1. chalcopyrite CuBSe₂, Se_B: hybrid DFT (HSE06) trap level Et − Ev (-3/-2) 1.98 eV, trap depth Ec − Et (-3/-2) 0.41 eV
2. ZrIBr2 (Ama2): r2SCAN+rVV10 shifted to the HSE06 gap 589 nm absorption coefficient due to k-conserving transitions 19 per μm
3. C15 Os₂Pr: DFT (r2SCAN) Os-site Vzz -23.3 ×10²¹ V/m², quadrupole asymmetry parameter for osmium 0.00, absolute value of the nuclear quadrupole coupling constant of osmium 485 MHz, frequency of the uppermost Os NQR line 242 MHz
4. rock-salt PbTe (Fm-3m), Te on Pb's site: hybrid DFT (HSE06) (remark: further charges may be stable) trap level Et − Ev (+1/+2) 0.55 eV, trap depth Ec − Et (+1/+2) 0.60 eV, trap level Et − Ev (-2/+1) 0.64 eV, trap depth Ec − Et (-2/+1) 0.51 eV